We ran MS1 on triclinic SnZn₂GePAs₃ (space group P1) (remark: doubtful: the cell isn't fully relaxed) and found that its calculated band gap is 0.56 eV. We ran HSE06 on Al2PAs (space group P-4m2) (+2.4% uniaxial strain along [001]) and found that its calculated band gap is 1.83 eV. We ran HSE03+SOC on rhombohedral La₂NCl (space group R-3m) and found that its calculated band gap is 0.00 eV. We ran HSE12 on cubic RuMnHf₂ (space group Fm-3m) (using the Ta₂MnRu cell parameters) and found that its calculated band gap is 0.00 eV. We ran optB86b-vdW on tetragonal GaMnIr₂ (space group P4/mmm) and found that its calculated band gap is 0.00 eV. When orthorhombic TlPd₅ (space group Cmmm) is calculated with HSE06, the calculated band gap is 0.00 eV. We ran vdW-DF2 on cubic HgRb₂Se (space group Fm-3m) (using the Cs₂HgSe cell parameters) and found that its calculated band gap is 1.60 eV. When monoclinic Y₂InScN₄ (space group C2/m) is calculated with optB88-vdW, the calculated band gap is 1.01 eV.